{"compound": "monoclinic Ga3ScN4", "space_group": "Cm", "system": "self-trapped hole polaron", "method": "DFT (r2SCAN)", "remark": "no self-trapped carrier was found", "trapping energy E_trap [eV]": 0.00}
{"compound": "rhombohedral PtZnSr3O6", "space_group": "R-3c", "system": "self-localized electron", "method": "DFT (r2SCAN)", "trapping energy E_trap [eV]": 1.25, "energy level below the conduction band minimum [eV]": 2.64, "structural distortion energy ΔE_dist [eV]": 1.39}
{"compound": "α′-Ga2S3", "space_group": "Cc", "system": "self-localized electron", "method": "DFT (r2SCAN)", "remark": "no self-trapped carrier was found", "trapping energy E_trap [eV]": 0.00}
{"compound": "Ge3F8", "space_group": "P21/c", "system": "self-trapped electron", "method": "r2SCAN+rVV10", "trapping energy E_trap [eV]": 1.62, "energy level below the conduction band minimum [eV]": 4.03, "structural distortion energy ΔE_dist [eV]": 2.41, "hopping energy barrier E_hop [eV]": 0.88}
{"compound": "orthorhombic SbAsSe3", "space_group": "Pnma", "system": "self-trapped hole polaron", "method": "r2SCAN+rVV10", "remark": "no self-trapped carrier was found", "trapping energy E_trap [eV]": 0.00}
{"compound": "hexagonal diamond Si", "space_group": "P6_3/mmc", "system": "self-localized electron", "method": "DFT (r2SCAN)", "remark": "no self-trapped carrier was found", "trapping energy E_trap [eV]": 0.00}
{"compound": "trigonal GaHgTlF6", "space_group": "P312", "system": "self-localized electron", "method": "DFT (r2SCAN)", "trapping energy E_trap [eV]": 1.05, "energy level below the conduction band minimum [eV]": 2.69, "structural distortion energy ΔE_dist [eV]": 1.64}
{"compound": "BaWO4", "space_group": "P21/c", "system": "self-trapped hole", "method": "DFT (r2SCAN)", "trapping energy E_trap [eV]": 0.72, "energy level above the valence band maximum [eV]": 2.18, "structural distortion energy ΔE_dist [eV]": 1.46}
{"compound": "rhombohedral perovskite AlLaO3", "system": "self-trapped hole polaron", "method": "DFT (r2SCAN)", "trapping energy E_trap [eV]": 0.33, "energy level above the valence band maximum [eV]": 1.15, "structural distortion energy ΔE_dist [eV]": 0.82}
{"compound": "orthorhombic GeP2", "space_group": "Pbam", "system": "self-localized electron", "method": "r2SCAN+rVV10", "remark": "no self-trapped carrier was found", "trapping energy E_trap [eV]": 0.00}
{"compound": "MgCdSi2P4", "space_group": "I-4", "system": "self-trapped electron", "method": "DFT (r2SCAN)", "remark": "no self-trapped carrier was found", "trapping energy E_trap [eV]": 0.00}
{"compound": "tetragonal Cu2BaO2", "space_group": "I4_1/amd", "system": "self-localized electron", "method": "DFT (r2SCAN)", "remark": "no self-trapped carrier was found", "trapping energy E_trap [eV]": 0.00}
{"compound": "monoclinic BiTeI", "space_group": "P2_1/m", "system": "self-localized electron", "method": "r2SCAN+rVV10", "remark": "no self-trapped carrier was found", "trapping energy E_trap [eV]": 0.00}
{"compound": "monoclinic SrSn2Cl6·5H2O", "space_group": "C2/c", "system": "self-trapped hole polaron", "method": "r2SCAN+rVV10", "trapping energy E_trap [eV]": 1.07, "energy level above the valence band maximum [eV]": 2.54, "structural distortion energy ΔE_dist [eV]": 1.47, "hopping energy barrier E_hop [eV]": 0.48}
{"compound": "triclinic CuAg2AsO4", "space_group": "P1", "system": "self-localized electron", "method": "DFT (r2SCAN)", "remark": "no self-trapped carrier was found", "trapping energy E_trap [eV]": 0.00}
{"compound": "tetragonal La5Li5Si4N12", "space_group": "P-4b2", "system": "self-localized electron", "method": "DFT (r2SCAN)", "remark": "no self-trapped carrier was found", "trapping energy E_trap [eV]": 0.00}
{"compound": "Ru3Al2Si3", "space_group": "P-1", "system": "self-trapped hole", "method": "DFT (r2SCAN)", "remark": "no self-trapped carrier was found", "trapping energy E_trap [eV]": 0.00}
{"compound": "Ruddlesden–Popper Sn2Ba3O7", "system": "self-localized electron", "method": "DFT (r2SCAN)", "remark": "no self-trapped carrier was found", "trapping energy E_trap [eV]": 0.00}
{"compound": "orthorhombic MgCa2As2", "space_group": "Cmc2_1", "system": "self-trapped hole polaron", "method": "r2SCAN+rVV10", "remark": "no self-trapped carrier was found", "trapping energy E_trap [eV]": 0.00}
{"compound": "2H β-CuSCN", "system": "self-trapped hole polaron", "method": "DFT (r2SCAN)", "remark": "no self-trapped carrier was found", "trapping energy E_trap [eV]": 0.00}
{"compound": "orthorhombic GaCd2AgS4", "space_group": "Pmn2_1", "system": "self-trapped hole polaron", "method": "DFT (r2SCAN)", "remark": "no self-trapped carrier was found", "trapping energy E_trap [eV]": 0.00}
{"compound": "MgGa4O7", "space_group": "C2/c", "system": "self-trapped electron", "method": "DFT (r2SCAN)", "remark": "no self-trapped carrier was found", "trapping energy E_trap [eV]": 0.00}
{"compound": "orthorhombic GaMg2SbN4", "space_group": "Pmn2_1", "system": "self-trapped hole polaron", "method": "DFT (r2SCAN)", "trapping energy E_trap [eV]": 0.15, "energy level above the valence band maximum [eV]": 0.53, "structural distortion energy ΔE_dist [eV]": 0.38}
{"compound": "rhombohedral AlGa3O6", "space_group": "R-3", "system": "self-localized electron", "method": "DFT (r2SCAN)", "remark": "no self-trapped carrier was found", "trapping energy E_trap [eV]": 0.00}
{"compound": "Ti2Ni2GaSb", "space_group": "I-42d", "system": "self-trapped hole", "method": "DFT (r2SCAN)", "remark": "no self-trapped carrier was found", "trapping energy E_trap [eV]": 0.00}
{"compound": "orthorhombic HfSrO3", "space_group": "Pnma", "system": "self-trapped hole polaron", "method": "DFT (r2SCAN)", "trapping energy E_trap [eV]": 0.55, "energy level above the valence band maximum [eV]": 1.60, "structural distortion energy ΔE_dist [eV]": 1.05, "hopping energy barrier E_hop [eV]": 0.19}
{"compound": "tetragonal Hf3SiO8", "space_group": "I-42m", "system": "self-localized electron", "method": "DFT (r2SCAN)", "trapping energy E_trap [eV]": 0.60, "energy level below the conduction band minimum [eV]": 1.49, "structural distortion energy ΔE_dist [eV]": 0.89, "hopping energy barrier E_hop [eV]": 0.23}
{"compound": "wurtzite ZnTe", "system": "self-trapped hole polaron", "method": "r2SCAN+rVV10", "remark": "no self-trapped carrier was found", "trapping energy E_trap [eV]": 0.00}
{"compound": "BaSi2P2", "space_group": "P42mc", "system": "self-trapped hole", "method": "DFT (r2SCAN)", "remark": "no self-trapped carrier was found", "trapping energy E_trap [eV]": 0.00}
{"compound": "tetragonal ZnCdGe2P4", "space_group": "I-4", "system": "self-trapped hole polaron", "method": "DFT (r2SCAN)", "remark": "no self-trapped carrier was found", "trapping energy E_trap [eV]": 0.00}
{"compound": "K3NaTh2O6", "space_group": "C2/c", "system": "self-trapped electron", "method": "DFT (r2SCAN)", "remark": "no self-trapped carrier was found", "trapping energy E_trap [eV]": 0.00}
{"compound": "monoclinic CaGe4O9", "space_group": "C2", "system": "self-trapped hole polaron", "method": "DFT (r2SCAN)", "trapping energy E_trap [eV]": 1.00, "energy level above the valence band maximum [eV]": 2.45, "structural distortion energy ΔE_dist [eV]": 1.45, "hopping energy barrier E_hop [eV]": 0.11}